{"compound": "Mn2Co2NiIrGa2", "space_group": "P-4m2", "method": "r²SCAN", "shear modulus of elasticity [GPa]": 91.1, "modulus of elasticity in tension [GPa]": 236, "Poisson's ratio": 0.29, "volumetric mass density [g/cc]": 10.4, "B [GPa]": 189, "universal anisotropy factor A_U": 1.5}
{"compound": "orthorhombic Al5La4Br2", "space_group": "Cmmm, orthorhombic", "method": "r²SCAN", "shear modulus of elasticity [GPa]": 35.1, "modulus of elasticity in tension [GPa]": 85.4, "Poisson's ratio": 0.22, "volumetric mass density [g/cc]": 4.59, "B [GPa]": 49.6, "universal anisotropy factor A_U": 0.63}
{"compound": "orthorhombic PdNbGe", "space_group": "Pnma, orthorhombic", "method": "r²SCAN", "shear modulus of elasticity [GPa]": 65.8, "modulus of elasticity in tension [GPa]": 177, "Poisson's ratio": 0.34, "volumetric mass density [g/cc]": 9.49, "B [GPa]": 187, "universal anisotropy factor A_U": 1.0}
{"compound": "triclinic C22H28MnN4O6", "space_group": "P-1, triclinic", "method": "r²SCAN+rVV10", "shear modulus of elasticity [GPa]": 7.8, "modulus of elasticity in tension [GPa]": 20.8, "Poisson's ratio": 0.34, "volumetric mass density [g/cc]": 1.57, "B [GPa]": 16.0, "universal anisotropy factor A_U": 5.2}
{"compound": "rhombohedral Ga2CaSb2O7", "space_group": "R32, rhombohedral", "method": "r²SCAN", "shear modulus of elasticity [GPa]": 21.9, "modulus of elasticity in tension [GPa]": 58.6, "Poisson's ratio": 0.34, "volumetric mass density [g/cc]": 4.67, "B [GPa]": 59.1, "universal anisotropy factor A_U": 1.8}
{"compound": "tetragonal Mn2PrGe2", "space_group": "I4/mmm, tetragonal", "method": "r²SCAN", "shear modulus of elasticity [GPa]": 55.8, "modulus of elasticity in tension [GPa]": 136, "Poisson's ratio": 0.22, "volumetric mass density [g/cc]": 6.83, "B [GPa]": 81.5, "universal anisotropy factor A_U": 0.04}
{"compound": "tetragonal CuTiSc", "space_group": "P4/nmm, tetragonal", "method": "r²SCAN", "shear modulus of elasticity [GPa]": 41.6, "modulus of elasticity in tension [GPa]": 109, "Poisson's ratio": 0.31, "volumetric mass density [g/cc]": 4.99, "B [GPa]": 96.6, "universal anisotropy factor A_U": 0.17}
{"compound": "tetragonal VGaMgO4", "space_group": "P4122, tetragonal", "method": "r²SCAN+U", "shear modulus of elasticity [GPa]": 94.7, "modulus of elasticity in tension [GPa]": 244, "Poisson's ratio": 0.29, "volumetric mass density [g/cc]": 4.81, "B [GPa]": 193, "universal anisotropy factor A_U": 0.20}
{"compound": "monoclinic Ga2AgSc8", "space_group": "C2/m, monoclinic", "method": "r²SCAN", "shear modulus of elasticity [GPa]": 28.3, "modulus of elasticity in tension [GPa]": 74.3, "Poisson's ratio": 0.31, "volumetric mass density [g/cc]": 4.14, "B [GPa]": 65.0, "universal anisotropy factor A_U": 1.7}
{"compound": "Ag2Ga2Te3Se", "space_group": "C2", "method": "r²SCAN+rVV10", "shear modulus of elasticity [GPa]": 17.1, "modulus of elasticity in tension [GPa]": 46.2, "Poisson's ratio": 0.35, "volumetric mass density [g/cc]": 5.92, "B [GPa]": 51.4, "universal anisotropy factor A_U": 0.82}
{"compound": "orthorhombic MgP8N14", "space_group": "Cmcm, orthorhombic", "method": "r²SCAN", "shear modulus of elasticity [GPa]": 93.2, "modulus of elasticity in tension [GPa]": 224, "Poisson's ratio": 0.20, "volumetric mass density [g/cc]": 3.16, "B [GPa]": 124, "universal anisotropy factor A_U": 0.57}
{"compound": "monoclinic BaSe3", "space_group": "Pc, monoclinic", "method": "r²SCAN+rVV10", "shear modulus of elasticity [GPa]": 6.6, "modulus of elasticity in tension [GPa]": 18.5, "Poisson's ratio": 0.39, "volumetric mass density [g/cc]": 4.92, "B [GPa]": 27.8, "universal anisotropy factor A_U": 3.4, "experimental value": "BaSe3 (BaS3 type, P-421m): density 5.52 g/cm³ (X-ray powder diffraction)"}
{"compound": "Sr2Mg5As3N2", "space_group": "I4/mmm", "method": "r²SCAN", "shear modulus of elasticity [GPa]": 47.1, "modulus of elasticity in tension [GPa]": 115, "Poisson's ratio": 0.22, "volumetric mass density [g/cc]": 4.06, "B [GPa]": 67.4, "universal anisotropy factor A_U": 0.28}
{"compound": "rhombohedral TiGeO3", "space_group": "R-3, rhombohedral", "method": "r²SCAN+U+rVV10", "shear modulus of elasticity [GPa]": 29.1, "modulus of elasticity in tension [GPa]": 72.9, "Poisson's ratio": 0.25, "volumetric mass density [g/cc]": 4.05, "B [GPa]": 27.3, "universal anisotropy factor A_U": 11}
{"compound": "orthorhombic AlMg5Y6", "space_group": "Cmmm, orthorhombic", "method": "r²SCAN", "shear modulus of elasticity [GPa]": 30.3, "modulus of elasticity in tension [GPa]": 74.9, "Poisson's ratio": 0.24, "volumetric mass density [g/cc]": 3.51, "B [GPa]": 47.3, "universal anisotropy factor A_U": 2.2}
{"compound": "hexagonal Ga2Cu3Sc", "space_group": "P63/mmc, hexagonal", "method": "r²SCAN", "shear modulus of elasticity [GPa]": 55.0, "modulus of elasticity in tension [GPa]": 143, "Poisson's ratio": 0.30, "volumetric mass density [g/cc]": 7.20, "B [GPa]": 117, "universal anisotropy factor A_U": 0.08}
{"compound": "orthorhombic RuZrGe", "space_group": "Ima2, orthorhombic", "method": "r²SCAN", "shear modulus of elasticity [GPa]": 100, "modulus of elasticity in tension [GPa]": 257, "Poisson's ratio": 0.28, "volumetric mass density [g/cc]": 8.89, "B [GPa]": 193, "universal anisotropy factor A_U": 0.07}
{"compound": "orthorhombic Cu6Mg6Ca", "space_group": "Immm, orthorhombic", "method": "r²SCAN", "shear modulus of elasticity [GPa]": 31.5, "modulus of elasticity in tension [GPa]": 82.2, "Poisson's ratio": 0.30, "volumetric mass density [g/cc]": 4.34, "B [GPa]": 69.3, "universal anisotropy factor A_U": 1.2}
{"compound": "monoclinic CoNiS4", "space_group": "P2/m, monoclinic", "method": "r²SCAN+rVV10", "shear modulus of elasticity [GPa]": 35.1, "modulus of elasticity in tension [GPa]": 90.4, "Poisson's ratio": 0.29, "volumetric mass density [g/cc]": 4.51, "B [GPa]": 58.5, "universal anisotropy factor A_U": 4.2}
{"compound": "triclinic C10H10N6", "space_group": "P-1, triclinic", "method": "r²SCAN+rVV10", "shear modulus of elasticity [GPa]": 5.0, "modulus of elasticity in tension [GPa]": 13.1, "Poisson's ratio": 0.31, "volumetric mass density [g/cc]": 1.45, "B [GPa]": 10.2, "universal anisotropy factor A_U": 3.0}
{"compound": "monoclinic La2CaSrSe4", "space_group": "P2/m, monoclinic", "method": "r²SCAN+rVV10", "shear modulus of elasticity [GPa]": 35.2, "modulus of elasticity in tension [GPa]": 88.8, "Poisson's ratio": 0.26, "volumetric mass density [g/cc]": 5.36, "B [GPa]": 61.5, "universal anisotropy factor A_U": 1.7}
{"compound": "trigonal In2Nb3ZrC2", "space_group": "P3m1, trigonal", "method": "r²SCAN", "shear modulus of elasticity [GPa]": 99.9, "modulus of elasticity in tension [GPa]": 248, "Poisson's ratio": 0.24, "volumetric mass density [g/cc]": 7.91, "B [GPa]": 160, "universal anisotropy factor A_U": 0.01}
{"compound": "MoSi", "space_group": "P4/nmm", "method": "r²SCAN", "shear modulus of elasticity [GPa]": 158, "modulus of elasticity in tension [GPa]": 387, "Poisson's ratio": 0.22, "volumetric mass density [g/cc]": 7.40, "B [GPa]": 233, "universal anisotropy factor A_U": 0.48}
{"compound": "hexagonal In2PdMg3La3", "space_group": "P-62m, hexagonal", "method": "r²SCAN", "shear modulus of elasticity [GPa]": 23.4, "modulus of elasticity in tension [GPa]": 61.0, "Poisson's ratio": 0.30, "volumetric mass density [g/cc]": 5.58, "B [GPa]": 50.9, "universal anisotropy factor A_U": 0.82}